Computed values

PET-MAD-S 1.6+D3(BJ) (machine-learned potential) run on half-Heusler TiPdSn finished: average lattice thermal conductivity at 300 K = 15.88 W/m·K, average lattice thermal conductivity of the isotopically pure crystal at 300 K = 16.49 W/m·K
PET-OMAD-S (machine-learned potential) run on antifluorite sodium oxide, -2% uniaxial strain along [001] finished: average lattice thermal conductivity at 300 K = 7.415 W/m·K, lattice thermal conductivity κ⊥ (normal to c) at 300 K = 7.521 W/m·K, lattice contribution to the c-axis thermal conductivity at 300 K = 7.202 W/m·K, average lattice thermal conductivity of the isotopically pure crystal at 300 K = 7.416 W/m·K
PET-OMat-S (machine-learned potential) run on beta-cristobalite silica (space group I-42d), at 8 GPa finished: average lattice thermal conductivity at 300 K = 36.38 W/m·K, lattice thermal conductivity κ⊥ (normal to c) at 300 K = 37.59 W/m·K, lattice contribution to the c-axis thermal conductivity at 300 K = 33.98 W/m·K, average lattice thermal conductivity of the isotopically pure crystal at 300 K = 36.59 W/m·K; vs experimental value: SiO2 (amorphous, fused silica) at ambient pressure: thermal conductivity = 1.4 W/(m K) (bulk); SiO2 (low quartz, P3121) at ambient pressure: thermal conductivity = 10.4 W/(m K) (single crystal, along c, 298 K); SiO2 (quartz, P3121) at ambient pressure: thermal conductivity = 6.2 W/(m K) (in the basal plane)
PET-OMat-S (machine-learned potential) run on rock-salt CaSe (space group Fm-3m), -1% biaxial strain in the (001) plane finished: average lattice thermal conductivity at 300 K = 13.95 W/m·K, lattice thermal conductivity κ⊥ (normal to c) at 300 K = 14.62 W/m·K, lattice contribution to the c-axis thermal conductivity at 300 K = 12.59 W/m·K, average lattice thermal conductivity of the isotopically pure crystal at 300 K = 15.15 W/m·K